Simulation summary

- CdIn4As4S in R3m, at 300 K: r²SCAN+rVV10 lattice contribution to the thermal conductivity 14 W/(m·K), isotopically pure lattice thermal conductivity 15 W/(m·K), lattice thermal conductivity including grain-boundary scattering (100 nm grains) 5.3 W/(m·K), lattice contribution to the thermal diffusivity 10 mm²/s, constant-volume volumetric heat capacity ρc_v 1.42 MJ/(m³ K), heat-capacity-weighted anharmonic phonon linewidth as a percentage of frequency 1.0
- Cu2SiSe2S in Cmc21: DFT (r2SCAN) highest LO frequency of the IR-active modes 464 cm^-1
- Ni2AuGe4 in R-3m: DFT (r2SCAN) superconducting critical temperature T_c at μ* = 0.10 0.49 K, superconducting critical temperature T_c at μ* = 0.16 0.00 K
- Ca6FeN5 in P63/mcm: DFT (r2SCAN) high-frequency edge of the phonon DOS 737 cm^-1, phonon band center 287 cm^-1, θ_D (from mean phonon frequency) 551 K, maximum phonon gap width Δω_max 93 cm^-1, zero-point vibrational energy (ZPVE) 53.5 meV atom⁻¹, isochoric specific heat capacity (298 K) 0.684 kJ/(kg K)
- LaAuO3 in P21/m, 600 K: DFT (r2SCAN) lattice contribution to the thermal conductivity 5.2 W/(m·K), isotopically pure lattice thermal conductivity 5.2 W/(m·K), lattice thermal conductivity including grain-boundary scattering (100 nm grains) 3.7 W/(m·K), lattice contribution to the thermal diffusivity 2.1 mm²/s, constant-volume volumetric heat capacity ρc_v 2.47 MJ/(m³ K), heat-capacity-weighted anharmonic phonon linewidth as a percentage of frequency 3.7
- Sr4HfTi3O12 in Cmmm, holes: HSE06 + spin-orbit coupling thermopower at 600 K for a doping level of 1e+18 cm⁻³ 799 μV K⁻¹, thermopower at 600 K for a doping level of 1e+19 cm⁻³ 601 μV K⁻¹, thermopower at 600 K for a doping level of 1e+20 cm⁻³ 403 μV K⁻¹, thermopower at 600 K for a doping level of 1e+21 cm⁻³ 210 μV K⁻¹
- LaGaO3 in Imma: DFT (r2SCAN) formation energy -2.96 eV atom⁻¹
- CaAlSiH in P3m1: HSE06 + spin-orbit coupling a-axis Seebeck coefficient α_a (undoped, T = 600 K) -359 μV K⁻¹, a-axis Seebeck coefficient α_a (undoped, T = 900 K) -270 μV K⁻¹, c-axis Seebeck coefficient α_c (undoped, T = 600 K) 338 μV K⁻¹, c-axis Seebeck coefficient α_c (undoped, T = 900 K) 179 μV K⁻¹
- Y4Al4O11 in Pm: DFT (r2SCAN) (remark: without LO-TO splitting) ω_max(Γ) 731 cm^-1
- Ba3Sr2CaO6 in C2/m: DFT (r2SCAN) high-frequency edge of the phonon DOS 455 cm^-1, frequency of the highest longitudinal optical (LO) mode at the Γ point 455 cm^-1, phonon band center 196 cm^-1, θ_D (from mean phonon frequency) 376 K, maximum phonon gap width Δω_max 0 cm^-1, zero-point vibrational energy (ZPVE) 36.5 meV atom⁻¹
- Cu2SiTe2Se in Cmc21: HSE06 + spin-orbit coupling undoped electrical conductivity over relaxation time at 600 K 0.00090 ×10¹⁸ per Ω m s, undoped electrical conductivity over relaxation time at 900 K 0.035 ×10¹⁸ per Ω m s
- CaZrO3 in Cmcm, 600 K: DFT (r2SCAN) frequency ω at which the normalized cumulative κ_L of 100 nm grains reaches 50% 133 cm^-1, frequency ω at which the normalized cumulative κ_L of 100 nm grains reaches 90% 377 cm^-1